Calculated properties

| Formula | System | Method | Remark | Result |
|---|---|---|---|---|
| WSe2 in the monolayer limit | recoil ejection of Se from the surface, 50° off-normal (outward) kick at a random open azimuth on the outermost Se atom, 3-fold Se-W bonded to the surface, 1.51 nm² surface cell at 0 K | r2SCAN molecular dynamics | it passes close to another atom | critical recoil energy 6.84 eV; ratio of the recoil energy threshold to the removal energy with atoms held fixed 1.17 |
| a-HfO2 carrying 6.7 OH nm⁻², 1.7 nm⁻² of which were then replaced by F | recoil ejection of HfF from the surface, HfF with 5 Hf-O bonds to the surface given a translational kick straight out along the normal, its Hf starting 3.22 Å under the highest atom, in a 1.19 nm² cell at 0 K | r2SCAN molecular dynamics | not checked against measurements; may be off, as the trajectory didn't conserve energy well; a learned potential made the glass; the threshold for a recoil of one of its atoms alone could be quite different | threshold recoil energy at which the Hf leaves as HfFO(OH) 17.1 eV |
| MoS2 in the monolayer limit | recoil ejection of Mo from the surface, Mo recoil perpendicular to and away from the surface, site 1.56 Å below the outermost atom, 6 Mo–S surface bonds, cell area 1.40 nm², 0 K | r2SCAN molecular dynamics | it probably has to squeeze past another atom | critical recoil energy 20.4 eV; ratio of the recoil energy threshold to the removal energy with atoms held fixed 1.49 |
| clean Mo(100) surface after addition of 2.5 S/nm² | recoil ejection of Mo from the surface, Mo given momentum along the outward surface normal, 9 Mo-Mo and 1 Mo-S bonds to the rest of the surface, Δz = 0.98 Å below the highest atom, 0.79 nm² cell, 0 K | r2SCAN molecular dynamics | this method missed its lab check on differences between elements' cohesive energies | critical recoil energy 6.86 eV; ratio of the recoil energy threshold to the removal energy with atoms held fixed 1.04 |
| TiN(100), initially bare, with N swapped for 2 O at 5.6 nm⁻² | recoil ejection of TiO from the surface, TiO with its bridging ligands kicked collectively along the outward normal, 3 Ti–N + 2 Ti–O + 1 O–Ti bonds to the surface, Ti depth 1.77 Å below the top atom, cell area 0.71 nm², 0 K | r2SCAN molecular dynamics | not checked against measurements; it probably has to squeeze past another atom; the threshold for a recoil of one of its atoms alone could be quite different | critical recoil energy 13.6 eV; ratio of the recoil energy threshold to the removal energy with atoms held fixed 1.47 |
| pristine VN(100) | recoil ejection of N from the surface, N recoil perpendicular to and away from the surface, site 0.09 Å below the outermost atom, 5 N–V surface bonds, cell area 0.67 nm², 0 K | r2SCAN molecular dynamics | not checked against measurements; r2SCAN probably overstates the slab's magnetism | critical recoil energy 7.88 eV; ratio of the recoil energy threshold to the removal energy with atoms held fixed 1.10 |
| clean Cu(110) surface after addition of 11.2 S/nm² | recoil ejection of S from the surface, topmost S, bonded to 4 Cu atoms of the slab, initial velocity along the outward normal, 0.72 nm² supercell, T = 0 K | r2SCAN molecular dynamics | this method missed its lab check on differences between elements' cohesive energies | critical recoil energy 6.21 eV; ratio of the recoil energy threshold to the removal energy with atoms held fixed 1.13 |
| pristine InP(110) | recoil ejection of P from the surface, 25° off-normal (outward) kick at a random open azimuth on the P atom 0.01 Å under the highest atom, 3-fold P-In bonded to the surface, 1.47 nm² surface cell at 0 K | r2SCAN molecular dynamics | not checked against measurements | critical recoil energy 7.09 eV; ratio of the recoil energy threshold to the removal energy with atoms held fixed 1.31 |
| 4H-SiC(0001), with one OH on each top Si atom | recoil ejection of C from the surface, kick along the outward normal to the C atom, which has 4 C-Si bonds to the surface and lies 2.67 Å below the highest atom, 0.98 nm² cell at 0 K | r2SCAN molecular dynamics | not checked against measurements; it passes close to another atom | critical recoil energy 20.3 eV; ratio of the recoil energy threshold to the removal energy with atoms held fixed 1.50 |
| α-cristobalite SiO2(101) with 4.9 nm⁻² of single (non-geminal) silanols and 0.6 nm⁻² of added HCl | recoil ejection of H2O from the surface, non-covalently held H2O, kicked as one body along the outward surface normal, O depth 0.34 Å from the topmost atom, 1.63 nm² cell, 0 K | r2SCAN molecular dynamics | not checked against measurements; may be off, as the trajectory didn't conserve energy well; the threshold for a recoil of one of its atoms alone could be quite different | critical recoil energy 0.689 eV; ratio of the recoil energy threshold to the removal energy with atoms held fixed 0.98 |
| clean W(110) surface after addition of 7.1 F/nm² | recoil ejection of WF from the surface, outward normal recoil on the WF moiety as a whole, bridging ligands shared with neighbours included, surface coordination 10 W-W/1 W-F/1 F-W, W 1.55 Å down from the highest atom, 0.85 nm² surface cell, 0 K | r2SCAN molecular dynamics | this method missed its lab check on differences between elements' cohesive energies; it probably has to squeeze past another atom; the threshold for a recoil of one of its atoms alone could be quite different | critical recoil energy 11.7 eV; ratio of the recoil energy threshold to the removal energy with atoms held fixed 1.19 |